Nb3SeTe5 (Cm, monoclinic) by DFT-r2SCAN → N(E) within ~0.2 eV of E_F 0.569 states/eV per atom
Co2FeMnNi4 (C2/m, monoclinic), -2.4% strain applied along the [001] axis by DFT-PBEsol → N(E) within ~0.2 eV of E_F 1.056 states/eV per atom, spin polarization around the Fermi energy -12.07 %, maximum local spin moment 2.754 Bohr magnetons, E_strained − E_unstrained 5.721 meV/atom, uniaxial normal stress (compression negative) -7.662 GPa
CoCuLaSi2 (I-4m2, tetragonal) by DFT-PBEsol → N(E) within ~0.2 eV of E_F 0.702 states/eV per atom, spin polarization around the Fermi energy -22.49 %, maximum local spin moment 0.528 Bohr magnetons
HfZr2V2N5 (R-3m) by DFT-PBEsol → N(E) within ~0.2 eV of E_F 0.502 states/eV per atom
ZrSnTe4 (P3m1), on the lattice of TiSnTe4 by DFT (LDA) → N(E) within ~0.2 eV of E_F 0.472 states/eV per atom
Al4IrPt3 (R3, rhombohedral) by DFT-PBEsol → N(E) within ~0.2 eV of E_F 0.452 states/eV per atom
Cu4Ni (C2/m, monoclinic), ε_biax = +1.5% in the (001) plane by DFT-PBE → N(E) within ~0.2 eV of E_F 0.477 states/eV per atom, E_strained − E_unstrained 2.656 meV/atom, average in-plane normal stress (+ tensile, − compressive) 2.392 GPa
GePbRh6 (P-6m2, hexagonal), ε_biax = -1.2% in the (0001) plane by DFT-PBEsol → N(E) within ~0.2 eV of E_F 0.835 states/eV per atom
TiNb2N3 (P-3m1), on the lattice of ZrNb2N3 by optB88-vdW → N(E) within ~0.2 eV of E_F 0.530 states/eV per atom
Ca2Hf2SnCl5 (Immm) by DFT-PBEsol → N(E) within ~0.2 eV of E_F 0.321 states/eV per atom
Ba2FeTaO6 (P4/mmm) by LDA+U → N(E) within ~0.2 eV of E_F 0.045 states/eV per atom, spin polarization around the Fermi energy 27.90 %, maximum local spin moment 4.139 Bohr magnetons
In2HfZrSi2 (P-3m1), at 4 GPa by DFT-PBE → N(E) within ~0.2 eV of E_F 0.694 states/eV per atom
Heusler-type Mn3Si by revPBE (remark: doubtful) → N(E) within ~0.2 eV of E_F 0.830 states/eV per atom, average v_F 1.906 10⁵ m/s, spin polarization around the Fermi energy 80.38 %, maximum local spin moment 2.276 Bohr magnetons [experimental value: ordered moment 1.7 μB (DO3, for Mn, B site, neutron diffraction)]
infinite-layer SrCuO2 (P4/mmm) by DFT-PBEsol → N(E) within ~0.2 eV of E_F 0.179 states/eV per atom, average v_F 6.729 10⁵ m/s, isotropic shear modulus μ (Hill approximation) 69.99 GPa, VRH Young's modulus 176.4 GPa, stiffness matrix element C11 264.0 GPa, stiffness matrix element C12 131.5 GPa
Al4CoNiRu2 (R-3m, rhombohedral), +1.2% strain applied along the [0001] axis by DFT-PBEsol → N(E) within ~0.2 eV of E_F 0.221 states/eV per atom
Ag2Cl3P3Ta2 (Amm2, orthorhombic) by SCAN → N(E) within ~0.2 eV of E_F 0.464 states/eV per atom
NbS4Ti (P-6m2, hexagonal) by PBE+D3(BJ) → N(E) within ~0.2 eV of E_F 0.526 states/eV per atom, isotropic shear modulus μ (Hill approximation) 21.28 GPa, VRH Young's modulus 56.49 GPa, stiffness matrix element C11 171.5 GPa, stiffness matrix element C12 56.18 GPa, stiffness matrix element C13 13.96 GPa
Ru2NiAl3 (Cmmm), +1.5% biaxial strain in the (001) plane, other dimensions held by DFT-PBE (remark: doubtful: the average over energy may be far from the value at the Fermi level itself, and can even change the other way) → N(E) within ~0.2 eV of E_F 0.274 states/eV per atom
Cd3Zn5 (Pmm2, orthorhombic) by DFT-PBE → N(E) within ~0.2 eV of E_F 0.259 states/eV per atom
CoFeMnNi5 (Pmm2, orthorhombic) by DFT-r2SCAN → N(E) within ~0.2 eV of E_F 0.442 states/eV per atom, spin polarization around the Fermi energy -34.31 %, maximum local spin moment 3.511 Bohr magnetons
Ni2Sc2Sn (P4/mbm, tetragonal) by DFT-PBE → N(E) within ~0.2 eV of E_F 0.669 states/eV per atom
PdNiSi2 (P21/m), +2% biaxial strain in the (001) plane by WC → N(E) within ~0.2 eV of E_F 0.307 states/eV per atom
Pt2Si2Th (I4/mmm, tetragonal), ε_biax = -3.6% in the (100) plane by DFT (LDA) → N(E) within ~0.2 eV of E_F 0.441 states/eV per atom, E_strained − E_unstrained 48.24 meV/atom, average in-plane normal stress (+ tensile, − compressive) -12.88 GPa
θ-Al2Cu (I4/mcm), at 3 GPa by DFT (LDA) → N(E) within ~0.2 eV of E_F 0.332 states/eV per atom
alpha-Cr by DFT-PBE (remark: doubtful) → N(E) within ~0.2 eV of E_F 0.706 states/eV per atom, average v_F 5.215 10⁵ m/s, isotropic shear modulus μ (Hill approximation) 133.8 GPa, VRH Young's modulus 342.9 GPa, stiffness matrix element C11 509.6 GPa, stiffness matrix element C12 137.4 GPa [experimental value: shear modulus 114.72 GPa (298 K, quasi-isotropic), Young's modulus 279 GPa (293 K), C11 348 GPa (bcc), C12 67.8 GPa (single crystal, 293 K)]
Ir3LaSi2 (P6/mmm, hexagonal), at 2.5 gigapascals by DFT (LDA) → N(E) within ~0.2 eV of E_F 0.245 states/eV per atom
MoPt (P4/mmm, tetragonal) by AM05 → N(E) within ~0.2 eV of E_F 0.930 states/eV per atom, average v_F 4.348 10⁵ m/s
Br2MoN2W (P-6m2, hexagonal) by vdW-DF-cx → N(E) within ~0.2 eV of E_F 0.861 states/eV per atom
As2CaCoFe (I-4m2, tetragonal) by DFT-PBE → N(E) within ~0.2 eV of E_F 0.539 states/eV per atom
B2 NbRu (Pm-3m, cubic) by DFT-r2SCAN → N(E) within ~0.2 eV of E_F 1.566 states/eV per atom, average v_F 3.427 10⁵ m/s
Hf2N5Ti3 (C2/m, monoclinic), ε_biax = -2.4% in the (001) plane by DFT-PBEsol → N(E) within ~0.2 eV of E_F 0.385 states/eV per atom, average in-plane normal stress (+ tensile, − compressive) -15.25 GPa
Ti2MoN3 (I4/mmm) by LAK → N(E) within ~0.2 eV of E_F 0.519 states/eV per atom